First-principles data

When Ni$_{6}$Mn$_{2}$H (space group Fm$\bar{3}$m, cubic) is calculated with r2SCAN meta-GGA, the crystal density is 8.41 g/cc, the formation energy with respect to competing phases is -2 meV per atom, the atomization energy per atom is 4.26 eV atom⁻¹ and the density of states at the Fermi energy is 0.46 per eV per atom.
We ran r2SCAN meta-GGA on LuRbF$_{4}$ (space group R$\bar{3}$m, rhombohedral) and found that its crystal density is 5.63 g/cc, its formation energy with respect to competing phases is 45 meV per atom and its atomization energy per atom is 5.31 eV atom⁻¹.
When FeNa$_{4}$O$_{2}$F$_{3}$ (space group R$\bar{3}$m, rhombohedral) is calculated with r2SCAN+U, the crystal density is 3.49 g/cc and the formation energy with respect to competing phases is 15 meV per atom.
When AlSiCN (space group Pmc2$_{1}$, orthorhombic) is calculated with r2SCAN meta-GGA, the crystal density is 3.24 g/cc, the formation energy with respect to competing phases is 34 meV per atom and the atomization energy per atom is 6.10 eV atom⁻¹.
When tetragonal YOCl (space group P4/nmm) is calculated with r2SCAN meta-GGA, the crystal density is 4.59 g/cc, the formation energy with respect to competing phases is 19 meV per atom and the atomization energy per atom is 6.16 eV atom⁻¹.
When Au$_{2}$CsAs (space group I4$_{1}$/amd, tetragonal) is calculated with r2SCAN meta-GGA, the crystal density is 7.04 g/cc, the formation energy with respect to competing phases is -15 meV per atom and the atomization energy per atom is 3.02 eV atom⁻¹.
We ran r2SCAN meta-GGA on PdSbO4 (space group I41md) and found that its crystal density is 6.99 g/cc, its formation energy with respect to competing phases is -17 meV per atom, its atomization energy per atom is 4.05 eV atom⁻¹ and its density of states at the Fermi energy is 0.12 per eV per atom.
We ran r2SCAN meta-GGA on Ir$_{4}$NiGd (space group Cmmm, orthorhombic) and found that its crystal density is 16.58 g/cc, its formation energy with respect to competing phases is 41 meV per atom, its atomization energy per atom is 6.57 eV atom⁻¹ and its density of states at the Fermi energy is 0.96 per eV per atom.
We ran GGA-PBEsol on Pd$_{2}$ReZr$_{6}$ (space group P$\bar{6}$2m, hexagonal) and found that its crystal density is 8.90 g/cc and its density of states at the Fermi energy is 1.11 per eV per atom.
When Au$_{2}$MgGd$_{2}$ (space group P4/mbm, tetragonal) is calculated with r2SCAN meta-GGA, the crystal density is 10.03 g/cc, the formation energy with respect to competing phases is 17 meV per atom, the atomization energy per atom is 4.07 eV atom⁻¹ and the density of states at the Fermi energy is 0.74 per eV per atom.
Experiment gives Ag2S (P21/c) a density of 7310 kg/m³. We ran r2SCAN+D4 on Ag$_{2}$S (space group Cmcm, orthorhombic) and found that its crystal density is 6.47 g/cc and its formation energy with respect to competing phases is 67 meV per atom.
When Cd$_{2}$NiCa$_{6}$ (space group Immm, orthorhombic) is calculated with r2SCAN meta-GGA, the crystal density is 3.09 g/cc, the formation energy with respect to competing phases is 37 meV per atom, the atomization energy per atom is 2.30 eV atom⁻¹ and the density of states at the Fermi energy is 0.85 per eV per atom.
We ran r2SCAN meta-GGA on ZnAg$_{2}$O$_{2}$ (space group P4$_{1}$2$_{1}$2, tetragonal) and found that its crystal density is 7.36 g/cc, its formation energy with respect to competing phases is 12 meV per atom and its atomization energy per atom is 3.31 eV atom⁻¹.
When Na2Ta3Se9 (space group Pm) (no spin) is calculated with r2SCAN meta-GGA, the crystal density is 5.73 g/cc, the atomization energy per atom is 4.36 eV atom⁻¹ and the density of states at the Fermi energy is 0.239 per eV per atom.
When UNiOs (space group Imma) is calculated with r2SCAN meta-GGA, the crystal density is 17.05 g/cc, the formation energy with respect to competing phases is -30 meV per atom, the atomization energy per atom is 6.34 eV atom⁻¹ and the density of states at the Fermi energy is 1.18 per eV per atom.
When Cd$_{3}$LiRbS$_{4}$ (space group Cm, monoclinic) is calculated with r2SCAN meta-GGA, the crystal density is 4.15 g/cc, the formation energy with respect to competing phases is 10 meV per atom and the atomization energy per atom is 2.96 eV atom⁻¹.
When KNiO2 (space group P41212) is calculated with r2SCAN+U, the crystal density is 3.54 g/cc.
When Hg9Te (space group P21) is calculated with GGA-PBEsol, the crystal density is 12.42 g/cc and the density of states at the Fermi energy is 0.27 per eV per atom.
When MgCaSi (space group Pnma, orthorhombic) is calculated with r2SCAN meta-GGA, the crystal density is 2.24 g/cc, the formation energy with respect to competing phases is -89 meV per atom and the atomization energy per atom is 3.32 eV atom⁻¹.
When RhCo$_{3}$S$_{8}$ (space group R$\bar{3}$, rhombohedral) is calculated with r2SCAN meta-GGA, the crystal density is 5.09 g/cc, the formation energy with respect to competing phases is -9 meV per atom, the atomization energy per atom is 4.10 eV atom⁻¹ and the density of states at the Fermi energy is 0.24 per eV per atom.
In the lab, Cs2O2 (Immm) shows a density of 4.74 g/cm³ (powder, X-ray density). When Cs$_{2}$O$_{2}$ (space group Immm, orthorhombic) is calculated with r2SCAN meta-GGA, the crystal density is 4.70 g/cc, the formation energy with respect to competing phases is -90 meV per atom and the atomization energy per atom is 2.91 eV atom⁻¹.
We ran r2SCAN+rVV10 on BiCaSrS$_{4}$ (space group P$\bar{1}$, triclinic) and found that its crystal density is 4.41 g/cc and its atomization energy per atom is 4.24 eV atom⁻¹.
When CsK2AuO2 (space group Pnnm) is calculated with r2SCAN meta-GGA, the crystal density is 4.96 g/cc, the formation energy with respect to competing phases is 11 meV per atom and the atomization energy per atom is 3.07 eV atom⁻¹.
We ran r2SCAN meta-GGA on Al$_{5}$Ga$_{4}$Yb$_{3}$ (space group P4/mmm, tetragonal) and found that its crystal density is 7.01 g/cc, its formation energy with respect to competing phases is 47 meV per atom and its density of states at the Fermi energy is 0.40 per eV per atom.
We ran r2SCAN meta-GGA on Cu$_{2}$Zr$_{7}$Te$_{2}$ (space group C2/m, monoclinic) (no spin) and found that its crystal density is 7.38 g/cc, its atomization energy per atom is 5.17 eV atom⁻¹ and its density of states at the Fermi energy is 1.042 per eV per atom.
Experimentally, AlTa3C2 (P63/mmc) has a density of 12.2 g/cm³ (theoretical density from lattice parameters). When AlTa$_{3}$C$_{2}$ MAX phase is calculated with r2SCAN meta-GGA, the crystal density is 12.45 g/cc, the formation energy with respect to competing phases is -15 meV per atom, the atomization energy per atom is 7.77 eV atom⁻¹ and the density of states at the Fermi energy is 0.07 per eV per atom.
We ran r2SCAN meta-GGA on In$_{2}$Hg$_{2}$K (space group I4/mmm, tetragonal) and found that its crystal density is 7.69 g/cc, its formation energy with respect to competing phases is 26 meV per atom, its atomization energy per atom is 1.52 eV atom⁻¹ and its density of states at the Fermi energy is 0.44 per eV per atom.
When RuFeCa$_{2}$B$_{2}$ (space group P$\bar{4}$m2, tetragonal) is calculated with r2SCAN+rVV10, the crystal density is 3.81 g/cc, the formation energy with respect to competing phases is 55 meV per atom, the atomization energy per atom is 5.01 eV atom⁻¹ and the density of states at the Fermi energy is 0.33 per eV per atom.
We ran r2SCAN+D3 on Hg$_{2}$TeI (space group Cmcm, orthorhombic) and found that its crystal density is 7.61 g/cc and its formation energy with respect to competing phases is 51 meV per atom.
When V$_{2}$CrScO$_{6}$ (space group C2/c, monoclinic) is calculated with GGA-PBE, the crystal density is 4.21 g/cc, the formation energy with respect to competing phases is 118 meV per atom and the atomization energy per atom is 6.17 eV atom⁻¹.
We ran GGA-PBEsol on Al$_{3}$Mn$_{4}$Si$_{5}$ (space group P4mm, tetragonal) and found that its crystal density is 5.19 g/cc and its density of states at the Fermi energy is 0.47 per eV per atom.
We ran r2SCAN meta-GGA on TiPaN$_{3}$ (space group Pnma, orthorhombic) and found that its crystal density is 9.04 g/cc and its atomization energy per atom is 6.87 eV atom⁻¹.